Simulation summary

Formula	Symmetry	Theory	Remark	Energy of mixing from LaScO3 and LaYO3 in the P-6m2 structure [meV/atom]
La2O6ScY	P-6m2	B1WC	doubtful: it includes the strain energy of another functional's geometry	16.14